DFT results

monoclinic Co3MgO24P8 (space group C2) by r2SCAN+U -> volume 12 Å³/atom